First-principles data

Compound & System & Functional & Remark & Result \\
\hline
clean Co(0001) & reaction Co(CO)3(NO) → Co(CO)2(NO)* + CO*, 0.84 nm² cell & optB88-vdW//r2SCAN+rVV10 & r2SCAN+rVV10 missed its lab check on barriers & activation barrier (from the adsorbed state) 0.07 eV; transition-state energy (relative to the separated reactants) -2.44 eV \\
Cu2O(100) with 5.6 bridging OH per nm² (a model of copper's native oxide), carrying the product of Ru(cymene)(chd) → C16H21Ru* + H* (by C-H scission, and then H2O leaves to the gas, taking the surface's OH with it) & reaction Ru(cymene)(C6H7)* + H2 → Ru(C6H7)(H2)* + cymene (with the co-reactant's H-H bond parted), 1.43 nm² cell & rev-vdW-DF2//r2SCAN+rVV10 & not checked against measurements; the precursor's own reaction is doubtful & reaction energy (from the separated reactants to the separated products) 1.62 eV \\
bare CoSi2(111), ending in a Si-Co-Si trilayer & reaction [C6H5N]H* + Hf(NMe2)4 → [C6H5N]Hf(NMe2)3* + HNMe2 (Hf(NMe2)4 = tetrakis(dimethylamido)hafnium) at a full inhibitor layer of aniline (bound by aniline → C6H6N* + H*; 3.6 per nm²), 1.10 nm² cell, gas at 10 Pa & transition-state theory on r2SCAN+rVV10 & not checked against measurements; from a constrained structure, not a true saddle; with estimated vibrations & log10 of the prefactor of the reaction from the adsorbed state in s⁻¹ (250 °C) 7.4; log10 of the rate constant of the reaction from the adsorbed state in s⁻¹ (250 °C) -44.6 \\
Si0.5Ge0.5(100)-(2×1):H (1 H per dimer atom) & reaction Si-H* + MoF6 → Si-MoF5* + HF, 1.22 nm² cell & rev-vdW-DF2//r2SCAN+rVV10 & r2SCAN+rVV10 missed its lab check on barriers; a higher saddle may lie on the way; a structure isn't fully relaxed; one random arrangement of the alloy & transition-state energy (relative to the separated reactants) 0.69 eV \\
SiOCH, modeled as methylated amorphous SiO2 with 2.8 Si-CH3 and 1.4 OH per nm² & reaction Ru(tmm)(CO)3 → Ru(tmm)(CO)2* + CO (Ru(tmm)(CO)3 = tricarbonyl(trimethylenemethane)ruthenium) at a full inhibitor layer of (3-aminopropyl)triethoxysilane (bound by APTES + H* → SiC7H18NO2* + C2H6O; 0.7 per nm²), 1.45 nm² cell, gas at 10 Pa & transition-state theory on rev-vdW-DF2//r2SCAN+rVV10 & not checked against measurements; one patch of a glass that a learned potential made; the slab may have a lower form; with estimated vibrations & log10 of the net rate per site in s⁻¹, ignoring competing reactions (150 °C) -17.6; log10 of the net rate per site in s⁻¹, ignoring competing reactions (250 °C) -14.3; log10 of the net rate per site in s⁻¹, ignoring competing reactions (350 °C) -12.1 \\
bare (100) face of TiN & trihydrido(trimethylamine)aluminium adsorbed, 1.16 nm² cell, gas at 10 Pa & transition-state theory on optB88-vdW//r2SCAN+rVV10 & not checked against measurements; its electronic state is in doubt & log10 of the equilibrium fractional coverage by the intact molecule, ignoring reactions (250 °C) 0.0 \\
(0001) face of beta-Si3N4 carrying 6.0 silicon-hydrogen bonds and 6.0 NH groups per square nanometre & reaction Si-H* + MoCl5 → Si-MoCl4* + HCl, 1.50 nm² cell, gas at 10 Pa & transition-state theory on rev-vdW-DF2//r2SCAN+rVV10 & this method missed its lab check on sticking probabilities; an approximate top, which may be no true saddle; includes a rearrangement of the surface; the adsorbed molecule has a nearly broken bond & log10 of the rate constant of the reaction from the adsorbed state in s⁻¹ (250 °C) 4.8 \\
amorphous TiO2 with 4.1 OH per nm² plus the O-MoO2Br* groups left by O-H* + MoO2Br2 → O-MoO2Br* + HBr & reaction MoO2Br* + H2 → MoHO2* + HBr, 1.46 nm² cell & r2SCAN+rVV10 & one patch of a glass that a learned potential made; the precursor's own reaction is doubtful & Bader charge of the reacting Mo atom at the transition state 2.58 e; Bader charge of the reacting Br atom at the transition state -0.47 e \\
OH-terminated amorphous HfO2 (6.7 OH nm⁻²) & reaction O-H* + CoCp(CO)2 → O-Co(CO)2* + CpH (CoCp(CO)2 = dicarbonyl(cyclopentadienyl)cobalt), 1.19 nm² cell & optB88-vdW//r2SCAN+rVV10 & not checked against measurements; one patch of a glass that a learned potential made; other bonds change too & reaction energy (from the separated reactants to the adsorbed products) 0.19 eV; reaction energy (from the separated reactants to the separated products) 0.51 eV; desorption energy of the gaseous product 0.32 eV \\
O-precovered W(110) (θ = 0.5 ML, threefold hollows, 2×1 structure) & reaction [C6H6N]* + Hf(NMe2)4 → NMe2* + [C6H6N]Hf(NMe2)3 (Hf(NMe2)4 = tetrakis(dimethylamido)hafnium) at a full inhibitor layer of aniline (bound by aniline → C6H6N* + ½ H2; 3.5 per nm²), less one molecule per cell,, 1.70 nm² cell, gas at 10 Pa & transition-state theory on r2SCAN+rVV10 & not checked against measurements; from a constrained structure, not a true saddle; the separated products may be too high; with estimated vibrations & log10 of the net rate per site in s⁻¹, ignoring competing reactions (150 °C) -18.7; log10 of the net rate per site in s⁻¹, ignoring competing reactions (250 °C) -16.5; log10 of the net rate per site in s⁻¹, ignoring competing reactions (350 °C) -15.0 \\
TiN(111), with a full layer of O in the places of the next N, and H on one O in three versus amorphous Si3N4 with 4.3 NH2 and 4.3 NH per nm² & initial uptake of bis(acetylacetonato)dioxomolybdenum with no inhibitor, precursor at 10 Pa & transition-state theory on r2SCAN+rVV10 (no better than guessing on published processes) & this method missed its lab check on sticking probabilities; first steps on ideal surfaces, not a film's selectivity; one patch of a glass that a learned potential made; the slab has a lower form; this approach missed its lab check on selectivity; uptake on Si3N4 may be too low; uptake on oxidised TiN may be too low & log10 of the uptake rate on oxidised TiN over that on Si3N4 (250 °C) -4.8; log10 of the uptake rate on oxidised TiN over that on Si3N4 (350 °C) -4.2 \\
bare Mo(110) & reaction 2 SiC4H11O3* → Si2C4H13O6* + C4H9* at a full inhibitor layer of butyltrihydroxysilane (bound by Si(nBu)(OH)3 → SiC4H11O3* + ½ H2; 5.2 per nm²), 1.54 nm² cell & transition-state theory on r2SCAN+rVV10 & this method missed its lab check on layers' densities and losses; from a constrained structure, not a true saddle; the products may lie far above their lowest places; with estimated vibrations & log10 of the reverse rate constant in s⁻¹ (250 °C) 6.7 \\
model native oxide of Mo: a-MoO3, 4.1 OH nm⁻² & reaction O-[C3H9Si]* + MoCl5 → O-MoCl4* + [C3H9Si]Cl at a full inhibitor layer of (dimethylamino)trimethylsilane (bound by SiMe3(NMe2) + H* → SiC3H9* + C2H7N; 2.7 per nm²), 1.46 nm² cell, gas at 10 Pa & transition-state theory on HSE06-D3(BJ)//r2SCAN+rVV10 & not checked against measurements; an unconfirmed saddle; one patch of a glass that a learned potential made; with estimated vibrations & log10 of the net rate per site in s⁻¹, ignoring competing reactions (250 °C) -21.0; log10 of the net rate per site in s⁻¹, ignoring competing reactions (400 °C) -16.4; log10 of the net rate per site in s⁻¹, ignoring competing reactions (550 °C) -13.5 \\
hydroxylated monoclinic ZrO2 (-111) surface with a bridging OH density of 4.5 nm⁻² & reaction O-H* + MoO2(acac)2 → O-MoO2(acac)* + Hacac (MoO2(acac)2 = bis(acetylacetonato)dioxomolybdenum), 1.33 nm² cell, gas at 10 Pa & transition-state theory on r2SCAN+rVV10 & not checked against measurements; with estimated vibrations & Arrhenius activation energy of desorption of the gaseous product (250 °C) 0.85 eV; log10 of the prefactor of desorption of the gaseous product in s⁻¹ (250 °C) 17.1; log10 of the rate constant of desorption of the gaseous product in s⁻¹ (250 °C) 8.9 \\
clean Ru(0001) & reaction CoCp2 → Co(C5H5)* + C5H5* (CoCp2 = bis(cyclopentadienyl)cobalt) at a full inhibitor layer of butanethiol (bound by BuSH → C4H9S* + ½ H2; 5.7 per nm²), less one molecule per cell,, 1.57 nm² cell & optB88-vdW//r2SCAN+rVV10 & not checked against measurements; from a constrained structure, not a true saddle; the true top may be higher & transition-state energy (relative to the separated reactants) 1.14 eV; activation barrier (from the adsorbed state) 1.81 eV; shift of the transition-state energy by the inhibitor (inhibited less uninhibited surface, each at its best site) 2.13 eV \\
disordered RuO2 layer on Ru(0001), with 3.8 OH per nm² (a model of ruthenium's native oxide) & reaction Ru(tmm)(CO)3 → Ru(tmm)(CO)2* + CO (Ru(tmm)(CO)3 = tricarbonyl(trimethylenemethane)ruthenium) at a full inhibitor layer of acetylacetone (enol) (bound by Hacac + OH* → C5H7O2* + H2O; 2.5 per nm²), 1.57 nm² cell, gas at 10 Pa & transition-state theory on optB88-vdW//r2SCAN+rVV10 & not checked against measurements; from a constrained structure, not a true saddle; its electronic state is in doubt; one patch of a glass that a learned potential made; the constraint may raise the top; the true top may be higher; with estimated vibrations & Arrhenius activation energy of the reaction from the adsorbed state (250 °C) 1.64 eV; log10 of the rate constant of the reaction from the adsorbed state in s⁻¹ (250 °C) -3.1; log10 of the reaction probability per collision (250 °C) -10.5 \\